compound  case  functional  remark  result
amorphous HfO2 with 6.7 F per nm²  reaction F* + BuSH → SBu* + HF (BuSH = butanethiol), 1.19 nm² cell, gas at 10 Pa  transition-state theory on r2SCAN+rVV10  this method missed its lab check on sticking probabilities; one patch of a glass that a learned potential made; the slab has a lower form  log10 of the reaction probability per collision (250 °C) -8.6
perovskite modification of BiAlO3  fully relaxed, R3c, pseudocubic setting, a ≤ b ≤ c  r2SCAN+rVV10  -  lattice constant a 3.800 Å; lattice constant b 3.800 Å; lattice constant c 3.800 Å; volume per formula unit 54.87 Å³